First-principles data

When the reaction Si3H8* → SiH3SiHSiH3* + H* on Si-terminated tetragonal MoSi2(112) precovered with 8.1 Cl per nm² (1.24 nm² cell) is calculated with r2SCAN+rVV10//rev-vdW-DF2 (remark: the same calculation in rev-vdW-DF2 missed its lab check on clean surfaces' barriers; the layer has a lower arrangement that the search missed; the surface itself rearranges; the layer rearranges into a higher form than its reference, and a lower one may exist; may include a further rebuilding of the surface), the energy of the transition state relative to the gas-phase reactant is 1.53 eV and the energy of the transition state less that on the clean surface, both relative to the gas is 1.73 eV.

We ran rev-vdW-DF2 on the reaction Al(dmap)* → Al* + dmap* on Al/Cu-terminated θ-CuAl2(101) (dmap: 1-dimethylamino-2-propoxide) (remark: this method puts whole depositions too far uphill) and found that its reaction energy (each species adsorbed separately) is 0.37 eV.

When the (Al_C–Be_C) defect complex in cubic diamond (carbon) (charge +1, spin 1, about C3v symmetry, nucleus: C with 4 C at 1.52 to 1.55 Å, 1.52 Å from the atom with the most spin, mean of 6 alike) is calculated with DFT-HSE06, the principal ¹³C hyperfine value (smallest in size) is 0.92 MHz, the principal ¹³C hyperfine value (middle in size) is -4.29 MHz, the principal ¹³C hyperfine value (largest in size) is -5.28 MHz and the core-polarization part of the isotropic ¹³C hyperfine coupling is -1.46 MHz.

When a surface Ir atom (bonded to H and 9 Ir; 1.2 Å below the adsorbate-free surface's top heavy atom) beside intact adsorbed SiH2(NMe2)2 on p(2×2)-O/Ir(111) (0.25 ML, fcc hollow) (coverage 0.98 per nm²) is calculated with RPBE ΔSCF on r2SCAN+rVV10 geometries (remark: its lab check passed, but had no case like this; at best metastable, as a reacted form is lower), the core-level Ir 4f7/2 binding energy (from the Fermi level, calibrated to one measured line) is 60.44 eV and the core-level Ir 4f7/2 binding-energy shift (relative to the substrate's own line) is -0.36 eV.

We ran r2SCAN+rVV10 on a free-standing (112) film of 8 cation layers cut from tetragonal (P42/nmc) HfO2 (indexed on a 3.6 × 3.6 × 5.2 Å cell, with 4 H2O taken up on each face per 36 Å² cell) (remark: not checked against measurements; it may have no barrier to the lower form; only metastable) and found that its change from the bulk in the spacing between cation layers 1 and 2 (counted from the surface, mean of both faces) is 0.8 %, its change from the bulk in the spacing between cation layers 2 and 3 (counted from the surface, mean of both faces) is 0.3 %, its change from the bulk in the spacing between cation layers 3 and 4 (counted from the surface, mean of both faces) is 1.2 % and its change from the bulk in the spacing between cation layers 4 and 5 (counted from the surface, mean of both faces) is -0.5 %.

When the reaction 1/2 [RhCl(CO)2]2(g) + 1/2 [AlCl3]2(g) + 2 H2(g) → RhAl(s) + 2 CO(g) + 4 HCl(g) is calculated with RPBE//rev-vdW-DF2 (remark: this method missed its lab check, putting depositions too far uphill), the reaction free energy with each gas at 1 bar (300 °C) is 0.34 eV and the reaction free energy with each gas at 1 bar (400 °C) is -0.08 eV.

We ran LAK on r2SCAN geometries on an O atom (bonded to 4 In; 3.62 Å from the defect) at interstitial H (charge +1; as a hydroxyl; nearest metals Ga at 2.4 Å, In at 2.6 Å, Ga at 2.9 Å, In at 2.9 Å and In at 3.1 Å) in a-In-Ga-O (cation ratio In:Ga = 2:1) (remark: such values missed their lab check; a learned potential made the glass) and found that its quadrupole coupling C_Q of ¹⁷O is -2.39 MHz.

We ran r2SCAN+rVV10 on the ligand transfer O* + SO2Cl2 → O-SO2Cl* + Cl*, which hands Cl to a top Sc atom (originally bonded to 5 O) on Sc2O3 (bixbyite), (111) surface, no adsorbates (1.67 nm² cell) (remark: the ligand ends on another atom) and found that its Cl-Sc distance in the product between the atoms that were meant to bond is 4.26 Å and its length of the new S-O bond in the product is 1.53 Å.